DFT results

Compound  Symmetry  Case  Functional  Remark  Result
AlB3As4  R3m, #160  -  HSE06  -  a-axis lattice constant 3.511 Å; cell length c 35.27 Å; ρ 4.751 g/cc; average nearest-neighbor distance ⟨dNN⟩ 2.107 Å; smallest first-neighbour distance of arsenic 2.069 Å; longest As–X distance (X = first-shell neighbor) 2.305 Å
Ba2CoPO6  Fm-3m, #225  alternating spin-up and spin-down (001) planes  HSE12s  -  computed bandgap energy 2.65 eV
MgCd2Hg2Te5  I-4m2  -  HSE06  -  computed bandgap energy 1.01 eV
cesium rubidium gadolinium telluride (CsRb3Gd4Te8)  R-3m, #166  -  r2SCAN  -  magnetic moment 1.75 μB per atom
ScNb2Al4  I4/mmm  -  PBEsol+DMFT  -  highest long-lived on-site d-electron moment in the paramagnetic (PM) phase 0.041 μB; max. d-shell μ_inst 1.753 μB; quasi-particle mass in units of the bare band mass 1.063
CuGaSi2O6  R3, #146  +2% (0001) biaxial strain  LDA  doubtful  hole effective mass (harmonic mean over directions) 3.813 mₑ
gold silver sulfide (AuAgS4)  P2/c, #13  -  MGGAC  -  hole effective mass (harmonic mean over directions) 0.594 mₑ
silver cadmium lead oxide (Ag2CdPbO4)  P2/m, #10  -  r2SCAN  -  computed bandgap energy 0.00 eV
BaH4O2Br2  C2/m, #12  -  DD-RSH-CAM  -  computed Eg (direct) 8.401 eV
Zr2MnFeIr2Al2  P-4m2  -  PBEsol  -  Hill-averaged shear modulus GH 92.01 GPa; Young's modulus (Voigt–Reuss–Hill average) 239.5 GPa; elastic constant C11 329.2 GPa; elastic constant C12 125.1 GPa; elastic constant C13 146.9 GPa; elastic constant C33 314.6 GPa
Co-Sn compound Co7Sn  Fm-3m, #225  uniaxially strained by +0.8% along [110]  PBEsol  -  DOS within ~0.2 eV of EF 1.315 states/eV per atom; DOS spin polarization near EF -67.44 %; largest atomic spin magnetic moment 1.680 μB; spin-orbit-induced magnetic anisotropy energy (positive for an easy axis) -0.002 meV atom⁻¹; magnetocrystalline anisotropy energy per unit volume (positive values favor an easy axis) -0.022 MJ/m³; μ_orb of the most magnetic element 0.073 μB
magnesium platinum boride (Mg2Pt4B)  Cmmm, #65  -  PET-OMAD-S (machine-learned potential)  without LO-TO splitting  highest-frequency Γ mode without LO–TO splitting 576 1/cm
Ti6TaAl5  P2/m  -  AM05  doubtful: it includes the strain energy of another functional's geometry  ΔHf -0.33 eV per atom
MgTe (magnesium telluride)  R-3m, #166  -  PET-OMAD-S+D3(BJ) (machine-learned potential)  -  Hill-averaged shear modulus GH 12.09 GPa; Young's modulus (Voigt–Reuss–Hill average) 31.66 GPa; elastic constant C11 59.14 GPa; elastic constant C12 33.95 GPa; elastic constant C13 9.94 GPa; elastic constant C33 38.44 GPa
Ru-Ni-Cu compound RuNi3Cu4  P-4m2, #115  -  LDA  doubtful  Hill-averaged shear modulus GH 80.66 GPa; Young's modulus (Voigt–Reuss–Hill average) 216.8 GPa; elastic constant C11 292.9 GPa; elastic constant C12 196.5 GPa; elastic constant C13 204.2 GPa; elastic constant C33 287.4 GPa
Mo2IrAg2Pt3  Pmm2  on the lattice of Mo2IrCo2Pt3  HSE06  -  computed bandgap energy 0.00 eV
C6H10S2  P2_1/c, #14  +0.75% (001) biaxial strain  HISS  -  computed Eg (direct) 5.339 eV; hole effective mass (harmonic mean over directions) 1.500 mₑ
CuMo8  I4/mmm  +1.5% uniaxial strain along [110]  MS0  -  DOS within ~0.2 eV of EF 0.724 states/eV per atom; strain energy 2.269 meV atom⁻¹; σ (uniaxial, tension positive) 3.397 GPa
zirconium vanadium copper silicide (ZrVCu2Si4)  P4mm, #99  -  r2SCAN  -  elastic constant C33 225.6 GPa; elastic constant C44 122.6 GPa; VRH Poisson's ratio 0.217; polycrystalline longitudinal sound velocity 7.163 km/s; polycrystalline transverse sound velocity 4.305 km/s; θD from the mean sound velocity 588.4 K
K4Li2AlGaP4  I222  at 6 GPa  PET-MAD-S 1.6 (machine-learned potential)  -  volume per atom 20.0 A^3/atom
Mo2O2ICl7  P1, #1  pressurized to 1 GPa  r2SCAN+rVV10  -  computed Eg (direct) 0.744 eV
U2O2Te  I4/mmm, #139  -  PBEsol+SOC  doubtful  computed bandgap energy 0.00 eV
ZnInGaSe3Te  P1, #1  100% unlike-species pairs, P1 ordering  PET-OMat-S (machine-learned potential)  -  volume per atom 28.7 A^3/atom
NiCo5Al4  P4/mmm  at 5 GPa  PBEsol  -  a-axis lattice constant 2.802 Å; cell length c 13.82 Å; ρ 7.060 g/cc; average nearest-neighbor distance ⟨dNN⟩ 2.407 Å; average of the 8 shortest interatomic distances from the Ni site 2.374 Å
RbHSe (rubidium hydroselenide)  P2_1/m, #11  -  WC  -  computed bandgap energy 2.56 eV
LiLu2NbO6  P21/c  -  r2SCAN  -  volume per atom 11.6 A^3/atom
barium strontium cadmium phosphide (BaSrCdP2)  Cmc2_1, #36  -  PBEsol  doubtful  CBM effective mass 0.18 mₑ
Ni3AgSn3  Cm  -  HSE12s  -  computed bandgap energy 0.00 eV
Au-Mg compound Au2Mg  P6_3/mmc, #194  same cell size and shape as Au2Al  sX-LDA  -  DOS within ~0.2 eV of EF 0.246 states/eV per atom
francium potassium sodium arsenide (FrKNaAs)  P-3m1, #164  -  r2SCAN  doubtful: the gap is so narrow that the bands may be inverted  CBM effective mass 0.10 mₑ
V-Co-Ni compound V2Co3Ni  C2, #5  -  PBEsol  -  volume per atom 10.9 A^3/atom
In2Ga2Al3Sb7  R3m  -  PET-OMat-S (machine-learned potential)  -  compression modulus 43 GPa